Calculated properties

1. La3CuAl2O9 (P-3m1): r2SCAN meta-GGA number of electrons in occupied 5d states per La atom 1.1, La 5d-band center vs. VBM (occupied states) -2.88 eV, number of electrons in occupied 4f states per La atom 0.2, La 4f-band center vs. VBM (occupied states) -1.87 eV, number of electrons in occupied 3d states per Cu atom 8.8, Cu 3d-band center vs. VBM (occupied states) -3.80 eV
2. Ti3CoAl2C (Fd-3m): r2SCAN meta-GGA number of electrons in occupied 2p states per C atom 3.4, mean energy of the filled carbon 2p states measured from the Fermi level -3.28 eV
3. Co2Pd (I4/mmm): r2SCAN meta-GGA number of electrons in occupied 3d states per Co atom 7.7, mean energy of the filled cobalt 3d states measured from the Fermi level -2.79 eV, number of electrons in occupied 4d states per Pd atom 9.3, mean energy of the filled palladium 4d states measured from the Fermi level -3.49 eV
4. Pt2Cu3Zn6 (P1): r2SCAN meta-GGA number of electrons in occupied 5d states per Pt atom 9.3, mean energy of the filled platinum 5d states measured from the Fermi level -3.60 eV, number of electrons in occupied 3d states per Cu atom 9.8, mean energy of the filled copper 3d states measured from the Fermi level -3.21 eV, number of electrons in occupied 3d states per Zn atom 10, mean energy of the filled zinc 3d states measured from the Fermi level -7.79 eV
5. Na2Ag2TiS4 (I-42m): r2SCAN+rVV10 number of electrons in occupied 4d states per Ag atom 9.8, Ag 4d-band center vs. VBM (occupied states) -3.59 eV, number of electrons in occupied 3d states per Ti atom 2.8, Ti 3d-band center vs. VBM (occupied states) -2.83 eV, number of electrons in occupied 3p states per S atom 4.9, S 3p-band center vs. VBM (occupied states) -2.78 eV
6. BaGe3 (P6_3/mmc): r2SCAN meta-GGA number of electrons in occupied 5p states per Ba atom 6.0, mean energy of the filled barium 5p states measured from the Fermi level -14.00 eV, number of electrons in occupied 4s states per Ge atom 1.6, mean energy of the filled germanium 4s states measured from the Fermi level -7.88 eV, number of electrons in occupied 4p states per Ge atom 2.8, mean energy of the filled germanium 4p states measured from the Fermi level -3.19 eV
7. BaPd4Sn12 (Im-3): r2SCAN meta-GGA number of electrons in occupied 5p states per Ba atom 6.0, mean energy of the filled barium 5p states measured from the Fermi level -13.74 eV, number of electrons in occupied 4d states per Pd atom 9.3, mean energy of the filled palladium 4d states measured from the Fermi level -3.53 eV, number of electrons in occupied 5s states per Sn atom 1.5, mean energy of the filled tin 5s states measured from the Fermi level -6.94 eV
8. Ba2AuZrS5 (Cmc2_1): r2SCAN+rVV10 number of electrons in occupied 5p states per Ba atom 6.0, mean energy of the filled barium 5p states measured from the Fermi level -12.39 eV, number of electrons in occupied 5d states per Au atom 9.4, mean energy of the filled gold 5d states measured from the Fermi level -3.84 eV, number of electrons in occupied 4d states per Zr atom 2.6, number of electrons in occupied 3p states per S atom 5.0
9. NaBiMoO4(SO4) (I-4): r2SCAN meta-GGA number of electrons in occupied 6s states per Bi atom 1.8, Bi 6s-band center vs. VBM (occupied states) -7.88 eV, number of electrons in occupied 6p states per Bi atom 1.1, Bi 6p-band center vs. VBM (occupied states) -4.32 eV, number of electrons in occupied 4d states per Mo atom 3.4, Mo 4d-band center vs. VBM (occupied states) -3.85 eV
10. SrLa2Mn2O7 (I4mm): r2SCAN+U number of electrons in occupied 5d states per La atom 1.2, mean energy of the filled lanthanum 5d states measured from the Fermi level -4.70 eV, number of electrons in occupied 4f states per La atom 0.2, mean energy of the filled lanthanum 4f states measured from the Fermi level -3.80 eV, number of electrons in occupied 3d states per Mn atom 4.9, mean energy of the filled manganese 3d states measured from the Fermi level -4.69 eV
11. ScMnCu4Ga2 (P4/mmm): r2SCAN meta-GGA number of electrons in occupied 4s states per Ga atom 1.3, mean energy of the filled gallium 4s states measured from the Fermi level -7.16 eV, number of electrons in occupied 4p states per Ga atom 3.0, mean energy of the filled gallium 4p states measured from the Fermi level -3.35 eV
12. Sr2VS4 (Pnn2): r2SCAN+rVV10 number of electrons in occupied 3d states per V atom 3.7, V 3d-band center vs. VBM (occupied states) -2.90 eV, number of electrons in occupied 3p states per S atom 5.0, S 3p-band center vs. VBM (occupied states) -3.04 eV